Calculated properties

Task: estimate the DFT-PBEsol result for polar o-HfO2 co-doped on the cation sublattice with Al (6.25%) and Mo (3.12%) (stress-free, one quasi-random Hf29Al2MoO64 cell).
Answer: mean static permittivity (at fixed strain) 24.2, static permittivity along the long axis a (at fixed strain) 20.0, static permittivity along b (at fixed strain) 26.8 and static permittivity along the polar axis c (at fixed strain) 25.9

Q: What does RPBE give for cluster of 5 Mn atoms on Ag(111) (unreacted with the surface) (remark: the same calculation in r2SCAN+rVV10 missed its lab check)?
A: The energy of the heaped or upright form less the flat-lying form is 0.07 eV.

Q: What does r2SCAN+rVV10//rev-vdW-DF2 give for the reaction CoCp(CO)2(g) + 2 Al(C2H5)3(g) → CoAl(s) + AlCp(g) + 4 C2H4(g) + 2 C2H6(g) + 2 CO(g) + H2(g) (remark: this method missed its lab check, putting depositions too far uphill)?
A: The electronic reaction energy is 3.90 eV, the reaction free energy with each gas at 1 bar (200 °C) is -0.91 eV, the reaction free energy with each gas at 1 bar (300 °C) is -1.80 eV and the reaction free energy with each gas at 1 bar (400 °C) is -2.67 eV.

Q: What does DFT-HSE06 give for Ir replacing Ti (Ir_Ti) in tetragonal TiPbO3 (remark: a charge may not be stable; a lower state may be missing; a further charge may be stable)?
A: The lowest stable charge is -3 e.